Computed values

Task: estimate the r2SCAN+rVV10 result for Al2S3 (R-3m).
Answer: total magnetic moment per atom 0.00 μB/atom